Simulation summary

When tetragonal Li2GeMoN4 (space group I-4) is calculated with PET-OMAD-S (machine-learned potential) (remark: without LO-TO splitting), the maximum zone-center phonon frequency (no LO-TO splitting) is 904 cm^-1.
When orthorhombic SrZn2AlGe (space group Fmm2) is calculated with HSEsol, the calculated energy gap is 0.0 eV.
We ran DFT (PBEsol) on rhombohedral GaAlNSb (space group R3m) and found that its volume is 18 Å^3/atom.
We ran HSE03 on rhombohedral CuInSn (space group R-3m) and found that its volume is 22 Å^3/atom.
When trigonal Al4AsSb3 (space group P3m1) is calculated with BEEF-vdW, the bulk modulus B_0 is 51 GPa.
When monoclinic Ga2SbTe3Se (space group Cm) is calculated with MVS, the D(E) averaged from about 0.4 eV below to about 0.4 eV above E_F is 0.432 states/eV per atom.
When tetragonal Ge4AsP3 (space group I4mm) is calculated with DFT (r2SCAN), the D(E) averaged from about 0.2 eV below to about 0.2 eV above E_F is 0.200 states/eV per atom.
We ran DFT (r2SCAN) on rhombohedral LuTaC2 (space group R-3m) and found that its ρ is 12.68 g/cc, its avg. NN distance r_NN is 2.282 Å, its cell length a is 3.251 Å, its lattice constant c is 16.31 Å and its Lu-site bond length averaged over the 6 nearest neighbours is 2.396 Å.
When trigonal MgCuInSn (space group P3m1) is calculated with SOGGA, the volume is 21 Å^3/atom.
We ran mBEEF on tetragonal Hf2SbAsBi2 (space group P4mm) and found that its volume is 24 Å^3/atom.
When trigonal Y3Zn2Ga (space group P-3m1) is calculated with DFT (r2SCAN), the volume is 23 Å^3/atom.
We ran DFT (PBEsol) on tetragonal KRb3Pt2H4 (space group P-4m2) and found that its lowest optical phonon frequency at Γ (imaginary shown as negative) is 30.46 cm^-1, its mean electronic dielectric constant ε_∞ is 3.482, its directionally averaged long-wavelength refractive index is 1.866 and its n_e − n_o is -0.002.
We ran PET-MAD-S 1.6 (machine-learned potential) on cubic MgHfRuPt (space group F-43m) and found that its lowest optical phonon frequency at Γ (imaginary shown as negative) is 145.7 cm^-1.
We ran DFT (PBEsol) on monoclinic InBiS4 (space group P2/c) and found that its formation energy is -0.2 eV/atom.
We ran r²SCAN+rVV10 on tetragonal ZnNi4AlP (space group P4/mmm) and found that its volume is 12 Å^3/atom.
We ran SevenNet-l3i5 (machine-learned potential) on hexagonal Hf4ZnSnO2 (space group P-6m2) and found that its polycrystalline shear modulus in the Voigt-Reuss-Hill approximation is 35.35 GPa, its Young's modulus (Voigt–Reuss–Hill average) is 97.00 GPa, its stiffness matrix element C11 is 187.1 GPa, its stiffness matrix element C12 is 93.15 GPa, its stiffness matrix element C13 is 103.1 GPa and its stiffness matrix element C33 is 164.4 GPa.
We ran DFT (r2SCAN) on tetragonal CaZrPd2 (space group P4/mmm) and found that its electron-phonon resistivity at 300 K is 18 μΩ-cm.
We ran LC-ωPBE on NaIrS2 (space group R-3m) and found that its calculated energy gap is 7.5 eV.
When trigonal Hf3PtS3Se5 (space group P3m1) (+1% biaxial strain in the (0001) plane) is calculated with hybrid DFT (HSE06), the calculated energy gap is 0.9 eV.
We ran DFT (PBEsol) on Ba2TiPdO6 (space group Fm-3m) and found that its formation energy is -2.4 eV/atom.
We ran hybrid DFT (HSE06) on tetragonal Ba2TlSbO6 (space group I4/m) and found that its calculated min. direct gap is 1.655 eV.
When Cs2K2Cd4AsP3 (space group Cm) is calculated with DFT (r2SCAN), the lowest optical phonon frequency at Γ (imaginary shown as negative) is 42.62 cm^-1.
When In2Al2P3Sb (space group R3m) is calculated with PET-MAD-S 1.6 (machine-learned potential), the polycrystalline shear modulus in the Voigt-Reuss-Hill approximation is 30.88 GPa, the Young's modulus (Voigt–Reuss–Hill average) is 79.77 GPa, the stiffness matrix element C11 is 110.8 GPa, the stiffness matrix element C12 is 42.73 GPa, the stiffness matrix element C13 is 35.57 GPa and the stiffness matrix element C33 is 124.6 GPa.
When CdZnGe2Bi4 (space group I-4) (-3% biaxial strain in the (001) plane) is calculated with DFT (PBEsol), the volume is 32 Å^3/atom.